Simulation summary

Q: What does ωB97M(2) with measured sublimation enthalpies and rev-vdW-DF2's formation energy of the solid give for the reaction TiCpCl3(g) + 7/2 SiH2I2(g) → TiSi2(s) + 3/2 SiCl2(g) + 5/2 C2H2(g) + 7/2 H2(g) + 7 I(g) (remark: the same calculation in ωB97M-V missed its lab check)?
A: The ΔH$_{r}$ at 298 K is 19.46 eV.

Q: What does CCSD(T) with measured sublimation enthalpies give for the reaction Pt(MeCp)(CH3)3(g) + 41/4 O2(g) → Pt(s) + 9 CO2(g) + 11/2 H2(g) + 5/2 H2O(g)?
A: The ΔH$_{r}$ at 298 K is -44.64 eV.